formula  symmetry  theory  heat of formation [eV atom⁻¹]
rhombohedral Sr₈InN₄  R3̄m, #166  BLYP  -0.78
trigonal ordered SnS₀.₅Te₁.₅  P3̄m1, #164  rev-vdW-DF2  -0.18